First-principles data

Formula & Theory & Specific interfacial energy [J/m2] \\
\hline
CoAl contact to Ge(100) & r²SCAN & 1.20 \\
Au$_{3}$Zn contact to Ga$_{2}$AsP(001) & r²SCAN & 0.62 \\
Ta$_{2}$Si contact to CdTe(001) & r²SCAN & 1.37 \\
TiNi contact to GaN(10$\bar{1}$0) & r²SCAN & -0.22 \\
Sn contact to β-Ga$_{2}$O$_{3}$(001) & r²SCAN & 0.96 \\
Sb contact to c-BN(001) & r²SCAN & 4.77 \\
Re on ZnS(001) & r²SCAN & 1.68 \\
CaAu$_{5}$ contact to 6H-SiC(000$\bar{1}$) & r²SCAN & 1.37 \\
Nb$_{2}$AlC contact to 4H-SiC(000$\bar{1}$) & r²SCAN & 0.49 \\
WP$_{2}$ contact to ZnO(000$\bar{1}$) & r²SCAN & 1.55 \\
Ta contact to Ga$_{2}$AsSb(110) & r²SCAN & 0.73 \\
Cr$_{3}$Si contact to Si(110), with interfacial H & r²SCAN & 1.64 \\
VCoSi contact to Si(100) & r²SCAN & 1.60 \\
RuAl contact to 4H-SiC(0001) & r²SCAN & 1.88 \\
ZrGe$_{2}$ contact to 3C-SiC(110) & r²SCAN & 2.19 \\
CaMg$_{2}$ contact to AlGaN$_{2}$(10$\bar{1}$0) & r²SCAN & 0.22 \\
CaSi on InAlAs2(001) & r²SCAN & -0.37 \\
Mo$_{3}$Si contact to Si(111), with interfacial F & r²SCAN & -0.11 \\
Y$_{2}$In contact to ZnO(000$\bar{1}$) & r²SCAN & -7.07 \\
RhPb2 on 6H-SiC(0001) & r²SCAN & 1.18 \\
W contact to ZnO(000$\bar{1}$) & r²SCAN & 0.41 \\
Rh$_{2}$Sn contact to β-Ga$_{2}$O$_{3}$(100) & r²SCAN & 1.53 \\
BePd contact to 3C-SiC(100) & r²SCAN & 1.47 \\
LaPt$_{2}$ contact to ZnO(0001) & r²SCAN & -1.98 \\